{"formula": "gas-phase reaction Sn(dmp)2 → Sn(dmp) + dmp", "case": "dmp: 3-dimethylaminopropyl", "xc": "a collision-limit estimate on PBE0-D3(BJ)", "remark": "not checked against measurements", "log10 k∞ (s⁻¹), upper bound, 200 °C": -6.2, "log10 k∞ (s⁻¹), upper bound, 300 °C": -1.3, "log10 k∞ (s⁻¹), upper bound, 400 °C": 2.1}
{"formula": "In₂O₃ (amorphous)", "case": "In atom (bonded to 5 O; 2.84 Å from the defect) at interstitial H (charge +1; as a hydroxyl; nearest metals In at 2.7 Å, In at 2.7 Å, In at 2.7 Å, In at 2.8 Å and In at 2.9 Å)", "xc": "LAK on r2SCAN geometries", "remark": "such values missed their lab check, which had only other elements; a learned potential made the glass", "quadrupole coupling constant C_Q of ¹¹⁵In [MHz]": -362}
{"formula": "zinc-blende SiGe", "sg": "F-43m", "case": "vacancy of Ge next to interstitial F, an ordered alloy, charge -2, spin 1/2, about Cs symmetry", "xc": "DD-PBE0 on HSE06 geometries", "spin population summed over all F atoms [electrons]": 0.02, "spin population summed over all Ge atoms [electrons]": 0.59, "spin population summed over all Si atoms [electrons]": 0.39}
{"formula": "the reaction SiBr2N(CH3)2* → N(CH3)2* + SiBr2* on Si-terminated TaSi2(10-12)", "xc": "harmonic transition-state theory on optB88-vdW//rev-vdW-DF2", "remark": "the same calculation in rev-vdW-DF2 missed its lab check on barriers", "log10 of the forward rate coefficient in s⁻¹ at 200 °C": 5.4, "log10 of the forward rate coefficient in s⁻¹ at 300 °C": 6.8, "log10 of the forward rate coefficient in s⁻¹ at 400 °C": 7.8, "lg(k_rev/s⁻¹) at 300 °C, site-normalised, unit coverages": 8.2}
{"formula": "a-InGaZnO₄ (6.9 OH/nm²)", "case": "C atom (in C6H17N2OZr; bonded to 3 H and C; one of 2 alike) of the adsorbed product of the step O-Zr(NEtMe)3* + H2O → O-Zr(NEtMe)2(OH)* + HNEtMe (earlier: Zr(NEtMe)4 binds at O-H and loses NEtMe as HNEtMe), adsorbate coverage of 0.86 per nm²", "xc": "HSE06 ΔSCF on r2SCAN+rVV10 geometries", "remark": "its lab check passed, but had no case like this; one small patch, and a learned potential made the glass; the surface is metastable, as it has a lower form; the product may have lower forms", "C 1s binding energy (referenced to the vacuum level of the adsorbate-free surface, calibrated to one measured line) [eV]": 289.69}
{"formula": "monoclinic HfO₂", "case": "Mo interstitial defect, total magnetic moment 1 μB for q = -3 and 0 μB for q = -4", "xc": "r2SCAN", "remark": "one charge is never the lowest (negative U); one charge would lose its carrier to a band; such barriers missed their lab check, and real ones can be far lower", "classical electron-capture energy barrier from the crossing of the configuration-coordinate curves, initial charge -3 [eV]": 0.40}
{"formula": "O vacancy with added H near the amorphous Al₂O₃/amorphous InGaZn₄O₇ interface", "case": "d_int = 0.4 Å (in a-Al₂O₃, from interface #2)", "xc": "HSE06", "remark": "one site in one model; one charge is only metastable; the passivant doesn't stay bonded at the defect; a nearby site is lower; a lower state of another sort isn't counted; includes a wider rearrangement of the stack; an unsure charge correction; this method missed its lab check", "defect level (+3/+1) above EV of a-InGaZn₄O₇ [eV]": 3.24}
{"formula": "clean Ru(0001) surface", "case": "reaction [C6H17N2Si]* + Ru(PhEt)(Et-chd) → [C6H17N2Si]Ru(PhEt)* + Et-chd (Ru(PhEt)(Et-chd) = (1-ethyl-1,4-cyclohexadiene)(ethylbenzene)ruthenium) at a full inhibitor layer of bis(dimethylamino)dimethylsilane (bound by SiMe2(NMe2)2 → SiC6H17N2* + ½ H2; 1.9 per nm²), 1.57 nm² supercell, gas pressure 10 Pa", "xc": "transition-state theory on rev-vdW-DF2//r2SCAN+rVV10", "remark": "not checked against measurements; from a constrained structure, not a true saddle; the separated products may be too high; with estimated vibrations", "log10(r_net / s⁻¹) per site at 150 °C, competing reactions neglected": -27.4, "log10(r_net / s⁻¹) per site at 250 °C, competing reactions neglected": -22.2, "log10(r_net / s⁻¹) per site at 350 °C, competing reactions neglected": -18.6}
{"formula": "amorphous TiO2 with 4.1 OH per nm²", "case": "reaction O-H* + TiCl4 → O-TiCl3* + HCl at a full inhibitor layer of acetic acid (bound by AcOH + OH* → C2H3O2* + H2O; 4.1 per nm²), less one molecule per cell,, 1.46 nm² cell, gas at 10 Pa", "xc": "transition-state theory on rev-vdW-DF2//r2SCAN+rVV10", "remark": "not checked against measurements; one patch of a glass that a learned potential made; with estimated vibrations", "Ea(from adsorbed state, 250 °C) in the Arrhenius rate law [eV]": 0.31, "log10 of the first-order rate constant for reaction of the adsorbed species, in s⁻¹, at 250 °C": 10.1, "log10 of the reverse rate constant in s⁻¹ at 250 °C": 9.2, "log10 of the reactive sticking probability at 250 °C": -1.1}
{"formula": "model SiOCH: methylated a-SiO₂, 2.8 Si-CH₃ nm⁻², 1.4 OH nm⁻²", "case": "reaction O-H* + Ru(tmm)(CO)3 → O-Ru(CO)3(tmm·H)* (Ru(tmm)(CO)3 = tricarbonyl(trimethylenemethane)ruthenium) at a full inhibitor layer of butyl(dimethylamino)dimethylsilane (bound by SiMe2(nBu)(NMe2) + H* → SiC6H15* + C2H7N; 0.7 per nm²), 1.45 nm² surface unit cell", "xc": "r2SCAN+rVV10", "remark": "not checked against measurements; one patch of a glass that a learned potential made; the slab may have a lower form", "final-state energy with products adsorbed, relative to reactants at infinite separation [eV]": 0.05}
{"formula": "elementary step chain-C6* → 2 CCC* on CoSi₂(111) (Si termination)", "case": "chain-C6: a chain of bare carbon atoms", "xc": "harmonic transition-state theory on rev-vdW-DF2", "remark": "this method missed its lab check on barriers; the surface itself rearranges; a much lower path may exist", "log10 of the forward rate coefficient in s⁻¹ at 200 °C": -8.8, "log10 of the forward rate coefficient in s⁻¹ at 300 °C": -4.8, "log10 of the forward rate coefficient in s⁻¹ at 400 °C": -2.0, "lg(k_rev/s⁻¹) at 300 °C, site-normalised, unit coverages": 5.3}
{"formula": "aqueous hydrolysis of the silicon–nitrogen bond by H2O in silicon nitride modeled as the Si(NH₂)₂F-NH₂ cluster", "case": "associative pathway in pure water, 3 extra explicit H2O", "xc": "ωB97M-V/C-PCM//B3LYP-D4", "remark": "this method missed its lab check", "ΔG(separated reactants → product complex) at 25 °C [kJ mol⁻¹]": -63.3}
{"formula": "intermediate of the gas-phase silylation IrCp(CO)2 + SiH4 → Ir(SiH3)(CO)2 + CpH", "case": "S = 0, its only reacting bonds being the original Ir–C and the newly formed Ir–Si", "xc": "ωB97X-D3(BJ)", "H–C distance (bond formed in the reaction) [Å]": 2.61, "H–C Mayer BO (bond made in the reaction)": 0.00}
{"formula": "two-atom system of uncharged S and Y in free space", "case": "head-on approach along the lowest potential curve found, at the stated c.m. energy", "xc": "scalar-relativistic Hartree-Fock", "remark": "not checked against measurements", "distance of closest approach at 1000 eV [Å]": 0.532, "distance of closest approach at 3000 eV [Å]": 0.3575}
{"formula": "amorphous InGaZnO_x (In/Ga/Zn molar ratio 2/1/1)", "case": "Ga atom (neighbours O at 1.83, 1.87 and 1.95 Å; H at 1.53 Å; nearest metal Zn at 2.78 Å; 1.53 Å from the defect) at an O vacancy holding one H (charge -1; as H on metal; the missing O was bonded to 1 Ga and 2 Zn; nearest metals Zn at 1.6 Å, Ga at 1.6 Å, Zn at 2.2 Å, Zn at 2.6 Å and In at 3.3 Å)", "xc": "r2SCAN", "remark": "such values missed their lab check; a learned potential made the glass; the structure isn't a minimum in HSE06; it may ionize in a larger cell; metals trap two of the electrons, and in HSE06 such forms are almost never as stable as charge +1; the sign means little, as η is near 1", "⁷¹Ga quadrupolar coupling constant C_Q [MHz]": 27.8, "electric field gradient asymmetry parameter": 0.97}
{"formula": "gaseous SnF4(NCMe)", "case": "name: (acetonitrile)tetrafluorotin", "xc": "ωB97X-D3(BJ)", "Sn–F interatomic distance (central atom to ligand) [Å]": 1.897, "tin–nitrogen distance [Å]": 2.305, "smallest fluorine–tin–fluorine angle [degrees]": 99, "largest F–Sn–F bond angle [degrees]": 118, "θ_min(F–Sn–N) [degrees]": 81, "maximum F–Sn–N valence angle [degrees]": 180}